Calculated properties

Co2Ag3Al3 (P4/mmm), at 7.5 GPa / HSEsol / net spin moment: 0.33 μ_B/atom
Si$_2$C$_3$ (C2/m, #12) / HSE06 hybrid DFT / calculated VBM–CBM gap: 1.89 eV